Simulation summary

* Na₂O (111)/Co (0001) interface: r²SCAN+rVV10 spacing 2.80 Å
* rutile-type SiO₂ (100)/Ir (001) interface: r²SCAN+rVV10 spacing 3.05 Å
* WO₃ (010)/Co (0001) interface: r²SCAN+rVV10 spacing 1.36 Å
* Pt(001) on ZrO2(101) (tetragonal zirconia structure): r²SCAN+rVV10 spacing 1.66 Å
* YOF (0001)/TiN (001) interface: r²SCAN+rVV10 spacing 2.29 Å
* Al(001) on MgO(001) (rock salt structure): r²SCAN+rVV10 spacing 2.71 Å
* Ti-terminated PbTiO₃ (100)/Pb (111) interface: r²SCAN+rVV10 spacing 2.77 Å
* KCl (001)/Ca (111) interface: r²SCAN+rVV10 spacing 3.36 Å
* tetragonal zirconia-type HfO₂ (101)/Pd (111) interface: r²SCAN+rVV10 spacing 2.03 Å
* Au(001) on LaAlO3(11−20) (rhombohedral perovskite structure): r²SCAN+rVV10 spacing 2.01 Å
* SnO (001)/Cu (111) interface: r²SCAN+rVV10 spacing 2.29 Å
* YVO₄ (110)/Cd (0001) interface: r²SCAN+rVV10 spacing 2.64 Å